Calculated properties

formula & space group & functional & remark & result \\
\hline
aluminum-doped 4H-SiC with a doping concentration of 10^17.9 cm⁻³, grown at 1900 °C, an anion share of 1 and a hydrogen pressure of 10^−1 bar & - & VASP (PBEsol with hybrid band edges) & hydrogen from H2 or its compound with the anion, whichever gives it the lower chemical potential & log10 p (cm^-3) 15.82; log10 of the compensating charge concentration in cm⁻³ 14.13; dopant supersaturation -1.47 eV \\
CaLuRh2 & Fm-3m & r2SCAN & - & calculated density 9.28 g/cm³; signed distance to the hull of all other phases (positive above) 47 meV per atom; cohesion energy 4.99 eV per atom; DOS at E$_{F}$ 0.30 per eV per atom \\
gate stack of 2 nm HfO$_{2}$ on 1.3 nm SiO$_{2}$ with isolated Zr dopants in the HfO$_{2}$ & - & HSE06 trap levels in multiphonon rate equations with Poisson's equation & - & log₁₀(ΔV$_{th}$/mV) -0.815 \\
NaErCdF$_{6}$ & P3, No. 143 & r2SCAN & 4f levels left out & calculated band gap 6.02 eV \\